Q: What does PET-OMAD-S (machine-learned potential) give for ordered Ga0.2Al0.8N (space group I4/m, tetragonal)?
A: The formation enthalpy is -1.14 eV per atom.